Calculated properties

We ran r2SCAN+rVV10 on the reaction butanal → C4H8O(CH3)* (in which the surface's Si-C bond parts, with what it took from the surface in brackets) on methylated amorphous SiO<sub>2</sub> with 2.8 Si-CH<sub>3</sub>/nm² and 1.4 OH/nm² (model of SiOCH) (1.45 nm² cell) (remark: one patch of a glass that a learned potential made; the slab may have a lower form) and found that its transition-state Bader charge of the reacting Si atom is 3.27 e and its transition-state Bader charge of the reacting O atom is -1.36 e.